Calculated properties

According to r2SCAN+rVV10, Li2Cs3Br3Cl2 (I4/mmm) has a me* (DOS) of 0.40 m0, an effective conduction band density of states (300 K) of 6.3e+18 cm^-3, an energy difference between the first and second conduction bands of 0.25 eV, a hole effective mass of 2.1 m0, a hole density-of-states effective mass of 9.0 m0 and an effective valence band density of states (300 K) of 6.8e+20 cm^-3.

According to r2SCAN+rVV10, RuMgCl6 (P-31m) has a me* (DOS) of 8.9 m0, an effective conduction band density of states (300 K) of 6.7e+20 cm^-3, a spacing of the two lowest conduction bands in the spin channel of the CBM of 0.00 eV, a hole effective mass of 6.5 m0, a hole density-of-states effective mass of 9.3 m0 and an effective valence band density of states (300 K) of 7.1e+20 cm^-3.

According to r²SCAN, Nb9O21(PO4) (I-4) has a me* (DOS) of 4.4 m0, an effective conduction band density of states (300 K) of 2.3e+20 cm^-3, an energy difference between the first and second conduction bands of 0.00 eV, a hole effective mass of 3.5 m0, a hole density-of-states effective mass of 4.3 m0 and an effective valence band density of states (300 K) of 2.2e+20 cm^-3.

At the r2SCAN+rVV10 level, B3N3H6Cl6 (Pnma) shows a me* (DOS) of 0.89 m0, an effective conduction band density of states (300 K) of 2.1e+19 cm^-3, an energy difference between the first and second conduction bands of 0.00 eV, a hole effective mass of 7.5 m0, a hole density-of-states effective mass of 7.3 m0 and an effective valence band density of states (300 K) of 5e+20 cm^-3.

According to r²SCAN, OsLi7O6 (P1) has a me* (DOS) of 7.2 m0, an effective conduction band density of states (300 K) of 4.9e+20 cm^-3, a spacing of the two lowest conduction bands in the spin channel of the CBM of 0.09 eV, a hole effective mass of 10 m0, a hole density-of-states effective mass of 10 m0 and an effective valence band density of states (300 K) of 8.4e+20 cm^-3.

At the r2SCAN+rVV10 level, Cu2AgCsCl4 (I222) shows a me* (DOS) of 0.60 m0, an effective conduction band density of states (300 K) of 1.2e+19 cm^-3, an energy difference between the first and second conduction bands of 1.25 eV, a hole effective mass of 2.1 m0, a hole density-of-states effective mass of 2.1 m0 and an effective valence band density of states (300 K) of 7.5e+19 cm^-3.

At the r²SCAN level, GdTl2NaF6 (I4/m) shows a me* (DOS) of 0.65 m0, an effective conduction band density of states (300 K) of 1.3e+19 cm^-3, a spacing of the two lowest conduction bands in the spin channel of the CBM of 0.82 eV, a spin splitting between the conduction band edges of 0.04 eV, a hole effective mass of 2.7 m0 and a hole density-of-states effective mass of 7.6 m0.

According to r2SCAN+rVV10, AgRbCsAs (P2_1/m) has a me* (DOS) of 0.50 m0, an effective conduction band density of states (300 K) of 8.8e+18 cm^-3, an energy difference between the first and second conduction bands of 0.26 eV, a hole effective mass of 2.6 m0, a hole density-of-states effective mass of 2.4 m0 and an effective valence band density of states (300 K) of 9.4e+19 cm^-3.

According to r²SCAN, TlMgF3 (Pm-3m) has a me* (DOS) of 1.0 m0, an effective conduction band density of states (300 K) of 2.6e+19 cm^-3, an energy difference between the first and second conduction bands of 3.71 eV, a hole effective mass of 1.7 m0, a hole density-of-states effective mass of 8.1 m0 and an effective valence band density of states (300 K) of 5.8e+20 cm^-3.

At the r2SCAN+rVV10 level, InSb3Se6 (P2_1/m) shows a me* (DOS) of 0.44 m0, an effective conduction band density of states (300 K) of 7.3e+18 cm^-3, an energy difference between the first and second conduction bands of 0.14 eV, a hole effective mass of 0.45 m0, a hole density-of-states effective mass of 0.69 m0 and an effective valence band density of states (300 K) of 1.4e+19 cm^-3.

At the r2SCAN+rVV10 level, InTlP2Se6 (P-1) shows a me* (DOS) of 1.2 m0, an effective conduction band density of states (300 K) of 3.3e+19 cm^-3, an energy difference between the first and second conduction bands of 0.08 eV, a hole effective mass of 1.5 m0, a hole density-of-states effective mass of 4.1 m0 and an effective valence band density of states (300 K) of 2.1e+20 cm^-3.

According to r2SCAN+rVV10, NpRb2SbTe4 (P2/m) has a me* (DOS) of 0.33 m0, an effective conduction band density of states (300 K) of 4.8e+18 cm^-3, a spacing of the two lowest conduction bands in the spin channel of the CBM of 0.67 eV, a hole effective mass of 8.7 m0, a hole density-of-states effective mass of 7.6 m0 and an effective valence band density of states (300 K) of 5.3e+20 cm^-3.